crystal & space group & system & functional & calculated band gap [eV] \\
\hline
YGaSiGe & #123 & 2/2 superlattice & r²SCAN & 0.00 \\